Calculated properties

r2SCAN run on Ba4GeP (P4/mmm, No. 123), neutral point defect Vac_Ba, calculated in a cell of 24 atoms (remark: doubtful: the average over energy may be far from the value at the Fermi level itself, and can even change the other way) finished: DOS within ~0.4 eV of EF = 0.492 states/eV per atom
rVV10 run on SnMoTe4 (P-6m2, No. 187) (remark: doubtful) finished: DOS within ~0.4 eV of EF = 0.433 states/eV per atom
OFR2 run on Cd4Hg2Se3Te3 (P3m1, No. 156), point defect Sb_Hg (next to 1 Se and 3 Te), site fraction 1/6 (remark: doubtful: it includes the strain energy of another functional's geometry) finished: substitution energy E_sub = 1.62 eV
HSE06 run on La2Co4SiGeN2 (Amm2) (remark: doubtful) finished: alloy formation enthalpy from the Cmcm parent compounds LaCo2GeN and LaCo2SiN = -2.165 meV/atom